DFT-r2SCAN gives Rb4Ti4Si3O16 (P-43m) a theoretical density of 3.24 g/cc and an atomization energy per atom of 5.94 eV per atom.

DFT-r2SCAN predicts that BaN2 (C2/c) has a theoretical density of 4.95 g/cc and a total density of states (TDOS) at E_F of 0.48 per eV per atom.

r²SCAN+rVV10 gives Ge2OsI6 (C2/m) a theoretical density of 5.97 g/cc and an atomization energy per atom of 2.96 eV per atom.

DFT-r2SCAN gives K4IrO4 (C2/m) a theoretical density of 4.02 g/cc, an energy relative to the most stable decomposition products of -93 meV atom⁻¹ and an atomization energy per atom of 3.83 eV per atom.

r²SCAN+U predicts that Lu2BiInO6 (R3) has a theoretical density of 9.13 g/cc and an energy relative to the most stable decomposition products of 63 meV atom⁻¹.

DFT-PBE gives Lu3Se4Cl (Cc) a theoretical density of 6.49 g/cc, an energy relative to the most stable decomposition products of 71 meV atom⁻¹ and an atomization energy per atom of 4.87 eV per atom.

PBE+U predicts that LiFe2OF5 (Cm) has a theoretical density of 3.38 g/cc.

Experimentally, KAlGe3O8 (paracelsian type, Pnma) has a density of 3.34 g/cm³. r²SCAN+rVV10 gives KAlGe3O8 (P42/m) a theoretical density of 5.10 g/cc, an energy relative to the most stable decomposition products of -31 meV atom⁻¹ and an atomization energy per atom of 5.31 eV per atom.

In the lab, LaOF (CaF2 type, Fm-3m) shows a density of 6 g/cm³ (X-ray density from lattice constants, X-ray diffraction). DFT-r2SCAN predicts that rhombohedral lanthanum oxyfluoride has a theoretical density of 6.04 g/cc, an energy relative to the most stable decomposition products of -58 meV atom⁻¹ and an atomization energy per atom of 6.71 eV per atom.

DFT-r2SCAN predicts that LiSc2CoSi2 (P-62m) (nonmagnetic calculation) has a theoretical density of 3.73 g/cc, an atomization energy per atom of 4.60 eV per atom and a total density of states (TDOS) at E_F of 0.443 per eV per atom.

DFT-r2SCAN predicts that Nb2Os3Si (P63/mmc) has a theoretical density of 14.20 g/cc, an energy relative to the most stable decomposition products of 147 meV atom⁻¹, an atomization energy per atom of 7.23 eV per atom and a total density of states (TDOS) at E_F of 1.01 per eV per atom.

optB86b-vdW gives PNH2I4 (P1) a theoretical density of 4.27 g/cc and an energy relative to the most stable decomposition products of 221 meV atom⁻¹.